{"compound": "HfPt6Ag", "space_group": "P4/mmm", "system": "neutral Pt vacancy (next to 4 Ag and 8 Pt), 32-atom cell", "method": "r2SCAN", "density of states N(E) averaged over approximately EF ± 0.4 eV [states/eV per atom]": 0.750}
{"compound": "Hf3Co3Ga intermetallic", "space_group": "Cmcm", "method": "HISS", "density of states N(E) averaged over approximately EF ± 0.4 eV [states/eV per atom]": 0.456}
{"compound": "V7Ge (vanadium germanide)", "space_group": "Pm-3", "method": "MS0", "density of states N(E) averaged over approximately EF ± 0.4 eV [states/eV per atom]": 1.008}
{"compound": "La3YPt8 intermetallic", "space_group": "Cm", "method": "HSE06", "remark": "doubtful: the average over energy may be far from the value at the Fermi level itself, and can even change the other way", "density of states N(E) averaged over approximately EF ± 0.4 eV [states/eV per atom]": 0.359}
{"compound": "NbWS3Se", "system": "2D form", "method": "GFN1-xTB (tight binding)", "density of states N(E) averaged over approximately EF ± 0.4 eV [states/eV per atom]": 0.584}
{"compound": "Ta2WAl intermetallic", "space_group": "P4/mmm", "system": "neutral Ta_Al, supercell size: 32 atoms", "method": "PBEsol", "density of states N(E) averaged over approximately EF ± 0.4 eV [states/eV per atom]": 0.608}
{"compound": "cubic inverse perovskite Ba3SnN", "system": "Ge_Sn, 1 of 8 replaced", "method": "HSE06", "density of states N(E) averaged over approximately EF ± 0.4 eV [states/eV per atom]": 1.058}
{"compound": "Ni2CuAl intermetallic", "space_group": "R-3m", "system": "Ag_Ni (next to 3 Al and 9 Ni), 25% Ag substitution", "method": "r2SCAN", "remark": "doubtful", "density of states N(E) averaged over approximately EF ± 0.4 eV [states/eV per atom]": 0.675}
{"compound": "La2Pt3As (lanthanum platinum arsenide)", "space_group": "Fmmm", "system": "P_As, 1 of 6 replaced", "method": "r2SCAN+D3(BJ)-ATM", "density of states N(E) averaged over approximately EF ± 0.4 eV [states/eV per atom]": 0.432}
{"compound": "TaAsSe", "space_group": "Immm", "method": "r2SCAN+SOC", "density of states N(E) averaged over approximately EF ± 0.4 eV [states/eV per atom]": 0.455}
{"compound": "D019 Mg3Y", "space_group": "P63/mmc", "method": "HSEsol", "density of states N(E) averaged over approximately EF ± 0.4 eV [states/eV per atom]": 0.621}
{"compound": "Mg2YSnN (magnesium yttrium tin nitride)", "space_group": "P4/mmm", "system": "neutral C_i, supercell size: 30 atoms", "method": "r2SCAN+D3(BJ)+SOC", "density of states N(E) averaged over approximately EF ± 0.4 eV [states/eV per atom]": 0.094}